Q: What does HSE06 give for PtRuW₂ [P4/mmm, #123]?
A: The lowest zone-center optical phonon frequency (negative if imaginary) is 107.8 cm^-1.